AFQMC run on rhombohedral Ca2SCl2 (space group R-3m, rhombohedral) finished: atomisation energy per atom = 4.494 eV atom⁻¹
AFQMC run on sinoite (Si2N2O) finished: atomisation energy per atom = 6.227 eV atom⁻¹
AFQMC run on rhombohedral TlO3Cl (space group R3m, rhombohedral) finished: atomisation energy per atom = 2.644 eV atom⁻¹